Calculations on Cr(BF4)2 (space group No. 12) with r²SCAN+U+rVV10 yield a maximum spin moment within an atomic sphere of 3.16 μB.
With r²SCAN+rVV10, we obtain for K3FeS3 (space group P21/c) a maximum spin moment within an atomic sphere of 3.48 μB and a ΔE (lowest non-altermagnetic order minus lowest altermagnetic order) of -233 meV per magnetic atom.
With r²SCAN+U, we obtain for TlCrP2O7 (space group No. 14) a maximum spin moment within an atomic sphere of 2.41 μB and a ΔE (lowest non-altermagnetic order minus lowest altermagnetic order) of -0.9 meV per magnetic atom.
Calculations on NiPu2O8 (space group C2/m) with r²SCAN+U yield a maximum spin moment within an atomic sphere of 1.64 μB.
With r2SCAN, we obtain for Mg2CoPt9 (space group No. 123) a maximum spin moment within an atomic sphere of 2.34 μB.
With r2SCAN, we obtain for V3Rh4Cu (space group Pmma) a maximum spin moment within an atomic sphere of 1.25 μB.
With r2SCAN, we obtain for MnZn6 (space group Fm-3m) a maximum spin moment within an atomic sphere of 3.15 μB.
With r²SCAN+U, we obtain for MgCoSnF6 (space group P312) a maximum spin moment within an atomic sphere of 2.65 μB.